{"formula": "cubic TaMoCo₄", "sg": "F4̄3m, no. 216", "xc": "PBE+rVV10L", "density of states within about 0.2 eV of the Fermi level [states/eV per atom]": 1.726}
{"formula": "trigonal Sr₃Hf₂TiO₉", "sg": "P3̄m1, no. 164", "xc": "DFT (PBEsol)", "density [g/cm³]": 6.874, "mean distance to the nearest neighbour [Å]": 2.156, "lattice constant a [Å]": 5.694, "lattice constant c [Å]": 6.983, "mean distance from the Ti site to its 6 nearest neighbours [Å]": 1.953}